Computed values

With mBEEF, we obtain for Mn replacing Cu (Mn_Cu) (site 1 of 2) in enargite-type Cu₃PS₄ (1 in 12) a net spin magnetization integrated over the cell of 4 μ_B and a largest atomic spin magnetic moment of 3.970 μ_B. Calculations on a neutral F interstitial defect (Fᵢ) in monoclinic NaInGe₂O₆ in C2/c (40-atom cell) with SCAN+rVV10 yield a net spin magnetization integrated over the cell of 1 μ_B and a largest atomic spin magnetic moment of 0.687 μ_B. With vdW-DF-cx, we obtain for a neutral Zr-on-I antisite (site 2 of 2) in ZrRuI6 in P31m (24-atom cell) (remark: doubtful: the cell isn't fully relaxed) a net spin magnetization integrated over the cell of 0.994 μ_B and a largest atomic spin magnetic moment of 0.217 μ_B. Calculations on a neutral missing Cd atom (v_Cd) (site 3 of 5) in trigonal Cd₅Zn₃S₇Se in P3m1 (48-atom cell) with DFT-PBEsol (remark: doubtful) yield a net spin magnetization integrated over the cell of 0.343 μ_B and a largest atomic spin magnetic moment of 0.061 μ_B.